Calculated properties

Formula & System & Theory & (−/0) acceptor level above the valence band [eV] & Pressure coefficient of the energy separation from the VBM up to the (0/-1) level [meV/GPa] & Pressure coefficient of E$_{C}$ − ε(0/-1) [meV/GPa] \\
\hline
silicon-I & In substitutional paired with a Zn substitutional, in its lowest form at each charge & DD-r2SCAN & 0.25 & -1 & -16 \\